Calculated properties

Task: estimate the PBEsol result for diffusion of the pair of substitutional S and a vacancy on Ti sites along the (011) twin boundary in C54 TiSi2 (with a the shortest axis and c the longest) (remark: not checked against measurements; the defect's lowest form includes an antisite, and might come apart).
Answer: ΔE<sub>seg</sub> (reference: same defect in bulk TiSi<sub>2</sub>, negative = segregation favored) -0.50 eV